Computed values

Formula  Symmetry  Case  Method  Remark  Result
gas-phase abstraction WH2Cp2 + O → WHCp2 + OH  -  -  PW6B95-D3(BJ)//ωB97X-D3(BJ)  the same calculation in ωB97M-V missed its lab check on transition metals' reaction enthalpies; strong spin-orbit coupling is left out  ΔrH(298 K) -120.7 kJ/mol
Zn2SnO4  P4122  interstitial Cu  DFT-r2SCAN  -  closest copper–oxygen distance, charge state +3 1.90 Å; closest copper–oxygen distance, charge state +2 1.95 Å; closest copper–oxygen distance, charge state +1 1.82 Å
Mg substituted on the Co sublattice at the Si-terminated CoSi₂(111) ‖ Ta-terminated WC-type TaN(0001) coincidence interface  -  0.86 nm² of interface per solute atom, surface cell ratio 7:12, relative rotation 10.9°, residual TaN strain -2.2% / -2.2%  DFT-PBEsol  the same calculation in r2SCAN missed its lab check; an idealized interface, with no sites tried inside the TaN; the conductor would break within itself first  Rice-Wang change in work of separation per solute atom, solute on the TaN fracture surface (negative if embrittling) -1.01 eV
4H-SiC  -  Nb_Si, 4H polytype, charge -1, spin 1, on the quasi-cubic site of Si, about C3v symmetry, nucleus: Nb with 5 C at 2.08 to 2.78 Å, part of the defect and with the most spin  PBEsol on HSE06 geometries  transition-metal guests' couplings missed their lab check; the orbital term is left out, and may be large  anisotropic hyperfine constant b of ⁹³Nb (A∥ = a + 2b) 19.2 MHz
AlAs  F-43m  As on Al's site at the Al core of the 30° Shockley partial, Burgers vector 1/6⟨112⟩, line along ⟨110⟩, glide plane (111), core structure: glide set, with its core atoms paired along the line, one defect per 16.1 Å of line  HSE06 on r2SCAN geometries  not checked against measurements  most stable charge state at the dislocation core with the Fermi level at mid-gap 2 e; thermodynamically stable defect charge state in bulk, midgap Fermi level 1 e; (+2/+1) transition level above the bulk valence band maximum for the defect in bulk material 0.69 eV; (+1/0) transition level above the bulk valence band maximum for the defect in bulk material 1.13 eV
bilayer of HfSSe (Se-Hf-S from the bottom) on HfSSe (S-Hf-Se from the bottom) in AbC AcB stacking  -  bottom-up stacking notation, uppercase anions  DFT (LDA)  not checked against measurements  VBM energy with the top-side vacuum level set to zero -5.668 eV; conduction band edge Ec relative to the vacuum level on the upper side -5.282 eV
diamond-cubic Ge  -  Mg_Ge, at the measured lattice, charge -1, spin 1/2, about Cs symmetry, nucleus: Ge with 4 Ge at 2.42 to 2.46 Å, 2.42 Å from the atom with the most spin, mean of 2 alike  DFT-HSE06  not fully relaxed; probably depends on the cell's size; sensitive to the k-mesh; the isotropic part lacks core polarization  isotropic ⁷³Ge hyperfine constant 2.48 MHz; anisotropic ⁷³Ge hyperfine coupling constant b (A∥ = a + 2b) -1.65 MHz
cubic Rh  Fm3̄m, cubic  cleavage fracture on a (111) plane decorated with Y_Rh substitutional defects, 4.0 Y atoms/nm² (1 per 4 primitive surface cells), charge-neutral supercell, cleaved between atomic layers 2.19 Å apart  PBEsol on rescaled r2SCAN geometries  not checked against measurements; may be of another magnetic state  Griffith work of fracture after relaxation (both fracture surfaces together) 3.95 J m-2
rhombohedral ZnInGaO₄  R3m, rhombohedral  Co_Zn, ordered structure, neutral defect, 3 unpaired electrons, defect concentration 1 × 10²⁰ cm⁻³, directionally averaged  r2SCAN + T-matrix and Boltzmann transport  this method missed its lab check; leaves out scattering by the defect's spin or reorientation; the real, disordered material conducts heat much less well  lattice thermal conductivity at room temperature with defect scattering from the mass difference only 23.9 W m⁻¹ K⁻¹; lattice thermal conductivity at room temperature with defect scattering from force-constant changes only 23.8 W m⁻¹ K⁻¹
baddeleyite (ZrO₂)  -  Ir_Zr, charge 0, spin 1/2, about C1 symmetry, nucleus: Ir with 6 O at 1.94 to 2.12 Å, part of the defect and with the most spin  DFT-HSE06  -  N↑ − N↓ in the atom's Voronoi cell 0.751 electrons; s contribution to the site's PAW-sphere spin magnetisation 0.056 electrons; integrated p spin density inside the atomic PAW sphere 0.006 electrons; Nd↑ − Nd↓ in the atom's PAW sphere 0.736 electrons; atomic f spin population ρf (PAW sphere) 0.001 electrons
α-quartz SiO₂  P3₂21, trigonal  Tc_Si, spin state with total moment 2 μB for defect charge +1 and 1 μB for defect charge 0  DFT-HSE06  the spin is unsure; such values missed their lab check  emission bandwidth at 0 K for electron capture by a center of charge +1 0.57 eV; PL FWHM (0 K, hole capture, initial charge 0) 0.60 eV
GaN (hexagonal, P63mc) with 6.25% Bi occupancy on the N site (2.7×10²¹ cm⁻³)  -  neutral dopants in a periodic supercell, undoped r2SCAN lattice parameters, without SOC  LAK on r2SCAN geometries  the same calculation in HSE06 missed its lab check; other states lie between the host-like edges; the doped cell is a semimetal  calculated change in Eg with doping (host-like valence edge to host-like conduction edge) 0.048 eV
hydrogenated amorphous silicon-carbon alloy (a-SiC:H) with 42 at.% H (model composition Si₄₀C₄₄H₆₀)  -  reaction Si-CH3 + CH3OH → Si-OCH3 + CH4 of one molecule with one Si-CH3 bond, at one 1.87 Å bond picked for a low transition state, with the attacked Si bonded to 1 H and 3 C, and the leaving C to 3 H and 1 Si at angles of 107°, 112° and 114° to the bond, in the product  r2SCAN+rVV10  the glass is a bond-switching model  r(Si_attacked–O_molecule) 1.65 Å
monoclinic HfO₂  -  W_Hf-Si_Hf complex, charge 0, spin 1, about C1 symmetry, nucleus: Si with 4 O at 1.65 to 1.72 Å, part of the defect, 3.65 Å from the atom with the most spin  DFT-HSE06  -  N↑ − N↓ in the atom's Voronoi cell 0.006 electrons; s contribution to the site's PAW-sphere spin magnetisation 0.002 electrons; integrated p spin density inside the atomic PAW sphere 0.002 electrons
Ir(acac)(CO)₂(ads) → Ir(CH₃C(O)CC(CH₃)O)(CO)₂(ads) + H(ads) on Ir(111) at a preadsorbed C₂H₅ coverage of 5.0 nm⁻²  -  1.61 nm² cell, acac: acetylacetonate  harmonic transition-state theory on RPBE//rev-vdW-DF2  the barrier may be too low, as DFT didn't follow the whole path; DFT didn't follow the whole path; may be too fast, as any rise to the separated fragments isn't counted  log10(reaction probability per collision from the gas) at 300 °C, site blocking by the layer ignored -36.1
A-La₂O₃  -  Cr_La, charge -2, spin 5/2, about C1 symmetry, nucleus: Cr with 2 O at 2.03 Å, part of the defect and with the most spin  PBEsol on HSE06 geometries  transition-metal guests' couplings missed their lab check; this charge is never the stable one; the ground state is unsure; the orbital term is left out, and may be large  isotropic ⁵³Cr hyperfine coupling constant -20.0 MHz; ⁵³Cr dipolar hyperfine coupling A_dip (A∥ = A_iso + 2A_dip) -0.76 MHz
polar orthorhombic (Pca21) Hf₀.₅Zr₀.₅O₂ with Ti on 12.5% of the cation sites  -  film orientation (111), -2% biaxial strain, Hf₁₄Zr₁₄Ti₄O₆₄ simulation cell, one quasi-random structure  r2SCAN+rVV10  not checked against measurements  unit-cell parameter a 5.181 Å; b-axis lattice parameter 4.962 Å; cell parameter c 5.002 Å
reaction Ru(C6H6)(chd)* → Ru(cyclo[CCHCHCHCHCH])(chd)* + H* on Al-terminated RuAl(100) precovered with 1.2 chd per nm²  -  1.61 nm² cell, chd: 1,3-cyclohexadiene  optB88-vdW//rev-vdW-DF2  the same calculation in rev-vdW-DF2 missed its lab check on clean surfaces' barriers; the barrier may be too low, as DFT didn't follow the whole path  forward activation barrier from the adsorbed reactant 0.69 eV; difference in gas-referenced transition-state energy between the covered and clean surfaces (covered − clean) -0.18 eV
cubic CoSi₂  Fm3̄m, cubic  Pd diffusion via vacancies, Pd substituting for Si together with an Si vacancy as the initial state, whose lowest-energy solute-vacancy complex places Pd on an Co site  optB86b-vdW on r2SCAN geometries  not checked against measurements; a structure wasn't relaxed in its final electronic state; an upper bound; activation energies built on it missed their lab check  in-plane migration barrier, (010) plane 1.56 eV; upper bound on the migration barrier for three-dimensional diffusion 1.56 eV; energy of the highest solute–vacancy exchange transition state above the lowest-energy solute–vacancy pair 1.56 eV
gaseous SnMe(vinyl)  -  name: methyl(vinyl)tin  G0W0@ωB97X-D3(BJ)//ωB97X-D3(BJ)  not checked against measurements  binding energy of occupied level 8 counted down from the HOMO, degenerate levels counted once 18.7 eV; binding energy of occupied level 9 counted down from the HOMO, degenerate levels counted once 21.9 eV; binding energy of occupied level 10 counted down from the HOMO, degenerate levels counted once 23.9 eV
aqueous etch step in which water, assisted by NH₃, cleaves the Si-Si bond of the Si cluster model SiHF₂-SiH₃  -  microsolvated by 3 extra waters, 1 mol/L etchant, associative route  LC-ωPBE-D3(BJ)/SMD//B3LYP-D4  this method missed its lab check  G(product complex) − G(separated reactants) at 25 °C -133.1 kJ/mol
a-Ga-Zn-O (cation ratio Ga:Zn = 5:1)  -  O atom (bonded to 3 Ga; 2.89 Å from the defect) at an O vacancy (charge +2; the missing O was bonded to 2 Ga and 1 Zn; nearest metals Ga at 2.0 Å, Ga at 2.1 Å, Zn at 2.5 Å, Ga at 3.6 Å and Zn at 3.7 Å)  LAK on r2SCAN geometries  such values missed their lab check; a learned potential made the glass  ¹⁷O C_Q 5.33 MHz
GaF₃(011̄2) surface at a six-coordinate site  -  reaction Ga(C2H5)* + F* + Zn(C2H5)2(g) → Ga(C2H5)2* + ZnF(C2H5)(g) at a top Ga atom (originally bonded to 6 F), surface unit cell of 2.01 nm²  rev-vdW-DF2//r2SCAN+rVV10  not checked against measurements; a state may be metastable  reaction energy ΔE for taking up the ligand 0.93 eV
silicon vacancy (V_Si) in the vicinity of the Si(001)-HfO₂ interface  -  Si side of interface 1 (upper Si(001) face adjoining HfO₂), depth 1.7 Å, site with 4 Si neighbors  DFT-HSE06  one site in one model; the defect moves or rebonds away from this site; includes a wider rearrangement of the stack; not converged with the cell's size; this method missed its lab check  defect level (+1/0) above EV of silicon 0.14 eV; energy from the +1/0 defect level up to the conduction band minimum of silicon 0.99 eV; thermodynamic charge-state transition energy (+1/0) measured from the valence band top of amorphous HfO₂ 2.33 eV; EC − Et (+1/0, a-HfO₂) 3.23 eV
amorphous In-Ga-Zn oxide (In:Ga:Zn = 3:1:2)  -  O atom (bonded to 1 In and 2 Ga; 4.00 Å from the defect) at an O vacancy (charge 0; the missing O was bonded to 3 In; nearest metals In at 1.9 Å, In at 1.9 Å, In at 2.3 Å, Zn at 3.5 Å and Zn at 3.5 Å)  LAK on r2SCAN geometries  such values missed their lab check; a learned potential made the glass  ¹⁷O C_Q 4.81 MHz
the aqueous cleavage of the Ge-O bond of GeH(GeH3)2-OH (a cluster model of germanium) by H3PO4  -  3 further explicit waters, etchant at 1 mol/L, associative path  ωB97M-V/C-PCM//B3LYP-D4  this method missed its lab check; no saddle was found, so a constrained structure stands in for it  activation free energy from the separated reactants to the first transition state (Ge–O bond formation) at 25 °C 72.0 kJ/mol
tetragonal Ta₂Si  I4/mcm, tetragonal  -  PBEsol + non-self-consistent spin-orbit coupling on rescaled r2SCAN geometries  not checked against measurements  bulk Sharvin conductance per unit area in the [001] direction at room temperature 0.324 ×10¹⁵ S/m²
Si3N4 on Si(111)  -  N atom (bonded to 3 Si at 1.69 to 1.77 Å; 3.5 Å from the defect's centre; 0.7 Å into the amorphous Si3N4 from the interface) at an N vacancy (charge +1; 1.2 Å into the amorphous Si3N4 from the interface) in a stack  PBEsol ΔSCF on HSE06 geometries  atoms' shifts narrowly missed their lab check; one small model of the interface; atoms move off their sites  XPS binding-energy shift of N 1s from the same atom's defect-free value 0.38 eV; N 1s ΔBE, initial-state part (with defect minus without, same atom) 0.23 eV; final-state relaxation contribution to the N 1s BE shift vs. the same atom with no defect 0.15 eV
outward diffusion of F at the Al/Co-terminated CoAl(110) surface  -  the most weakly bound atom of an adsorbed layer of 10.3 F atoms/nm² (7 per cell), with the others left on the surface, from its most stable site 2.15 to 4.3 Å deep to that on the surface  rev-vdW-DF2  not checked against measurements; the saddle leads to a state with another adatom moved; not the effective barrier, as the route passes a lower minimum that would trap the atom  transition-state energy relative to the initial state, excluding zero-point energy 0.04 eV
bare rutile TiO2(110)  -  ordered monolayer of the alcohol C4H10O (R-OH → RO* + H*, R = butyl, H* on a surface anion), 2.61 molecules per nm², 1 per cell  rev-vdW-DF2  not checked against measurements; sensitive to the slab's thickness  average reaction energy per adsorbate (uncoated surface and gas as reference, negative = favourable) -1.45 eV; ΔE_rxn per unit area (vs uncoated surface + gas, negative if exothermic) -3.8 eV/nm²
a regular Si-Si bond with added O near the interface of Si4O5N2 on Si(001)  -  0.1 Å into the amorphous Si4O5N2 from interface 2  DFT-r2SCAN  one site in one model; shallow levels aren't counted; the defect moves or rebonds away from this site  charge state of lowest formation energy over the whole Si band gap 0.00 e
splitting of chemisorbed AlH(CH₃)Cl into adsorbed Al(CH₃)Cl and a hydrogen adatom on Al-terminated Ni₂Al₃(101̄1)  -  -  RPBE//rev-vdW-DF2  this method puts whole depositions too far uphill  reaction energy with each species adsorbed separately 0.22 eV